Calculated properties

| Formula | Case | Functional | Remark | Result |
|---|---|---|---|---|
| bare Si0.5Ge0.5(100), with buckled dimers (p(2×2)) | etch step SOCl2(g) → Cl (on 1 Si) + SOCl (on 1 Ge) (SOCl2 breaking its S-Cl bond), 1.22 nm² cell | RPBE//r2SCAN+rVV10 | not checked against measurements; one random arrangement of the alloy | ΔE_ads prior to reaction (< 0 when bound) -0.22 eV; ΔE_rxn from isolated reactants to product -1.95 eV |
| θ-TaN(0001), with a full layer of NH in the places of the next N | reaction N-Ta(NMe2)4* + N → N-Ta(NMe2)3(NMeCH2)* + NH (hydrogen abstraction by a radical; following N-H* + Ta(NMe2)5 → N-Ta(NMe2)4* + HNMe2; the grafted Ta is bonded to one N of the surface), slab model with a 0.89 nm² lateral cell | RPBE//r2SCAN+rVV10 | not checked against measurements; its electronic state is in doubt | adsorption energy of the reactant before it reacts (negative values mean binding) -0.04 eV; E_rxn (separated products vs. separated reactants) -0.21 eV; energy change from separated reactants to products still adsorbed on the surface -0.71 eV; energy of desorption of the gaseous product 0.50 eV |
| α-cristobalite SiO2(101) with 4.9 single silanols per nm² | reaction O-SiH(NMe2)2* + NH3 → O-Si(NH2)(NMe2)2* + H2 (co-reactant's ligand exchange; following O-H* + SiH(NMe2)3 → O-SiH(NMe2)2* + HNMe2; the grafted Si is bonded to one O of the surface), 1.63 nm² cell | RPBE//r2SCAN+rVV10 | not checked against measurements | ΔE_ads of the pre-reaction complex (negative when bound) -0.33 eV; energy of reaction ΔEr (reactants and products both separated) -0.42 eV; energy of reaction ΔEr at the most favourable site studied (reactants and products both separated) -0.43 eV; relative energy of the adsorbed product state before desorption (separated reactants = 0) 0.42 eV |
| H-Si(111) surface with each top Si atom singly terminated | etch step (*Si)2SiI2 + I2(g) → (*Si)SiI3 + *SiI (I2 breaking the Si-Si back bond; once the site has reacted with 1 HI), simulation box with 1.15 nm² in-plane area | HSE06-D3(BJ)//r2SCAN+rVV10 with a ωB97M-V cluster correction | not checked against measurements | ΔE_ads prior to reaction (< 0 when bound) -0.52 eV |
| β-Si3N4(10-10) with 4.5 × 10¹⁴ NH2/cm² and 4.5 × 10¹⁴ NH/cm² | etch step (*N)2SiF2 + HCl(g) → (*N)SiClF2 + *NH (HCl breaking the Si-N back bond; once the site has reacted with 1 HF), simulation box with 1.32 nm² in-plane area | HSE06-D3(BJ)//r2SCAN+rVV10 | not checked against measurements; a proton is already shared or passed in the adsorbed state | ΔE_ads prior to reaction (< 0 when bound) -1.29 eV |
| bare MgO(100) | reaction Si2Cl6 → SiCl3* + SiCl3* (dissociative adsorption; SiCl3 = trichlorosilyl), 1.41 nm² cell | rev-vdW-DF2//r2SCAN+rVV10 | not checked against measurements; that state lies past the path's highest saddle | adsorption energy of the reactant before it reacts (negative values mean binding) -1.49 eV |
| Ge(111), with one F on each top Ge atom | etch step (*Ge)3GeF + MeOH(g) → (*Ge)3Ge(OCH3) + HF(g) (MeOH replacing F), 1.25 nm² cell | r2SCAN+rVV10 | not checked against measurements | ΔE_ads before reaction (negative if bound) -0.69 eV; reaction energy at infinite separation of both reactants and products -0.04 eV; reaction energy with products still adsorbed, relative to the separated reactants -0.56 eV; ΔE_des of the gaseous product 0.52 eV |
| surface-fluorinated α-Al2O3(0001), 10.2 F nm⁻² | ligand transfer F* + Si(CH3)3(NMe2) → NMe2* + SiF(CH3)3, which hands NMe2 to a top Al atom (originally bonded to 2 O and 2 F), periodic surface cell, 1.37 nm² in area | ωB97M-V//r2SCAN+rVV10 | not checked against measurements; the starting site has a lower form | ΔE_ads before reaction (negative if bound) -1.71 eV; reaction energy at infinite separation of both reactants and products -0.32 eV; reaction energy with products still adsorbed, relative to the separated reactants -0.69 eV; ΔE_des of the gaseous product 0.37 eV |